Calculated properties

According to DFT (LDA), CaSc3N in Pm-3m, no. 221 has a density of states within about 0.2 eV of the Fermi level of 1.315 states/eV per atom.